Calculations on the gas-phase oxygen atom transfer (OAT) reaction of RhH(PF₃)₃ with N₂O forming RhH(O)(PF₃)₃ and N₂ with ωB97X-D3(BJ) (remark: a species has a lower, rearranged form; a species is a high-lying triplet, not what would really form) yield a length of the new rhodium–oxygen bond in the first reaction product of 1.84 Å, a MBO of the newly formed Rh–O bond in product 1 of 1.30 and a Hirshfeld partial charge on the Rh atom of the first product of 0.12 e.